DFT results

## double perovskite Sr₂ScSbO₆ in #14, Sb antisite on the Sc site
HSE06 results
remark: further charges may be stable
(0/2+) thermodynamic transition level above the valence band edge: 3.35 eV
(0/2+) thermodynamic transition level below the conduction band edge: 2.35 eV

## wolframite InTaO4 in P2/c, interstitial O
r2SCAN with HSE06 band edges results
unpaired-spin count for q = +2: 0.00
unpaired-spin count for q = +1: 1
unpaired-spin count for q = 0: 0.00
unpaired-spin count for q = -2: 0.00

## LaSb₅O₁₂(011̄2) slab in #166, terminated by 2 O over LaSb, from the bulk band edges
r²SCAN results
ionization energy: 6.94 eV

## zinc-blende GaAs, Hᵢ diffusion, singly positive
CCSD(T) embedded in RPA+ results
remark: The region's orbitals weren't clearly set apart from the rest in both structures, so the two regions may not be alike
3D migration barrier: 0.72 eV

## ordered Mg₀.₇₅Zn₀.₂₅O in #221, Ho substituting for Zn
r2SCAN with HSE06 band edges results
remark: 4f levels left out
(0/1+) thermodynamic transition level above the valence band edge: 4.17 eV
donor ionization energy (0/1+): 0.03 eV

## Y₂Ag₃BiS₆(100) slab in #12, terminated by AgBiS₂ over YAgS₂, from the bulk band edges
HSE06 results
EA: 3.42 eV

## Mg₃Rh₄Sb(0001) slab in #166, terminated by a half-occupied layer of Rh over Sb and, on the other side, terminated by a half-occupied layer of Rh over Mg
r²SCAN results
mean specific surface energy: 1.87 J m⁻²
average tensile surface stress (τ11 + τ22)/2: 1.8 N/m

## K₆Na₃GaSb₄ in #194, Ga antisite on the Na site, Δμ at the growth limit of lowest defect ΔHf
r2SCAN+rVV10 with HSE06 band edges results
remark: further charges may be stable
defect formation energy of the +2 charge state for EF at the valence band edge: -0.27 eV
defect formation energy of the +1 charge state for EF at the valence band edge: 0.28 eV
defect formation energy of the 0 charge state for EF at the valence band edge: 0.91 eV

## SrZnO₂ in #62, Li substituting for Sr, Δμ at the growth limit of lowest defect ΔHf
r2SCAN with HSE06 band edges results
remark: further charges may be stable
defect formation energy at mid-gap: 0.83 eV

## BaAl2O(BO3)2 in R32, interstitial H, in the growth that favours it most
r2SCAN with HSE06 band edges results
defect formation energy of the +1 charge state for EF at the valence band edge: -2.21 eV
defect formation energy of the -1 charge state for EF at the valence band edge: 5.54 eV

## Sr2ZnPdO5 in Cmc21, La on Sr's site, site 4a at 0 0.13 0.37, in equilibrium with the phases into which the crystal would decompose
r2SCAN with HSE06 band edges results
remark: further charges may be stable
defect formation energy at mid-gap: -0.24 eV

## wurtzite-derived CdGeN₂, Ge self-interstitial
r2SCAN with HSE06 band edges results
remark: further charges may be stable
unpaired-spin count for q = +4: 0.00
unpaired-spin count for q = +3: 1
unpaired-spin count for q = +2: 0.00
unpaired-spin count for q = +1: 1

## 3R-CuScO₂, Co substituting for Sc
r2SCAN with HSE06 band edges results
zero-phonon line energy E_ZPL for capture of a hole by the defect with charge -2: 3.28 eV
structural relaxation energy after a defect of charge -2 captures a hole: 0.45 eV
average phonon energy for hole capture in charge state -2: 57 meV
lower limit on the Huang–Rhys factor for hole capture by a center of charge -2: 8.0
classical barrier height Eb for nonradiative h⁺ capture at q = -2: 4.38 eV
Eem (radiative h⁺ capture, initial charge -2): 2.82 eV

## C8H7KO2S in P21/c, S vacancy
HSE06 results
remark: further charges may be stable
(1+/2+) thermodynamic transition level above the valence band edge: 1.11 eV
(1+/2+) thermodynamic transition level below the conduction band edge: 3.20 eV
(0/1+) thermodynamic transition level above the valence band edge: 1.68 eV
donor ionization energy (0/1+): 2.63 eV

## NaS₂ in #122, H interstitial defect
r2SCAN with HSE06 band edges results
ZPL (e⁻ capture at q = 0): 1.75 eV
relaxation energy for electron capture in charge state 0: 0.44 eV
avg. phonon energy (e⁻ capture at q = 0): 41 meV
S (Huang–Rhys, lower bound) for e⁻ capture at q = 0: 10.7
classical activation energy for non-radiative electron capture by a centre of charge 0: 0.99 eV
emission maximum assuming radiative electron capture by a center of charge 0: 1.31 eV

## B-Ta₂O₅, Zn substituting for Ta, Δμ at the growth limit of lowest defect ΔHf
r2SCAN with HSE06 band edges results
remark: further charges may be stable
defect formation energy at mid-gap: 2.31 eV